First-principles data

Formula	Symmetry	System	Theory	Remark	Result	measured
O3-NaVO2	-	-	PBEsol	not the ground state	density 4.309 g/cm³; mean distance to the nearest neighbour 2.107 Å; lattice constant a 2.956 Å; lattice constant c 16.18 Å; mean distance from the V site to its 6 nearest neighbours 2.029 Å	a = 3.01, c = 16.07 Å (α-NaFeO2 type, approximate, recalculated lattice parameters)
FeMnB2	Amm2	-	PBE	-	density 6.720 g/cm³; mean distance to the nearest neighbour 1.979 Å; lattice constant a 2.950 Å; lattice constant b 2.941 Å; lattice constant c 7.544 Å; mean distance from the Mn site to its 7 nearest neighbours 2.161 Å	-
Fe2CoIn	P4/mmm	-	PBE	-	density 8.662 g/cm³; mean distance to the nearest neighbour 2.634 Å; lattice constant a 3.725 Å; lattice constant c 3.944 Å; mean distance from the In site to its 12 nearest neighbours 2.686 Å	-
Lu4Ti3O12	R-3	-	PBE	-	density 7.944 g/cm³; mean distance to the nearest neighbour 2.007 Å; lattice constant a 5.398 Å; lattice constant c 25.73 Å; mean distance from the Lu site to its first shell of neighbours 2.411 Å	-
Pb2SnTiO6	Fm-3m	-2.25% (001) biaxial strain	PBEsol	-	density 9.046 g/cm³; mean distance to the nearest neighbour 2.103 Å; shortest distance from Pb to its first shell of neighbours 2.762 Å; longest distance from Pb to its first shell of neighbours 2.822 Å; strain normal to the (001) plane 1.900 %	-
ordered CoAl0.5Ga0.5	Fm-3m	-	PBEsol	-	density 7.861 g/cm³; mean distance to the nearest neighbour 2.451 Å; lattice constant a 5.660 Å; mean distance from the Al site to its 8 nearest neighbours 2.451 Å	-
HfZrTaN3	P3m1	-	LDA	-	density 12.40 g/cm³; mean distance to the nearest neighbour 2.207 Å; lattice constant a 3.146 Å; lattice constant c 7.697 Å; mean distance from the Zr site to its 6 nearest neighbours 2.264 Å	-
Ru2Ga	Cmmm	-	PBEsol	-	density 10.72 g/cm³; mean distance to the nearest neighbour 2.532 Å; lattice constant a 4.277 Å; lattice constant b 7.393 Å; lattice constant c 2.664 Å; mean distance from the Ru site to its 11 nearest neighbours 2.686 Å	-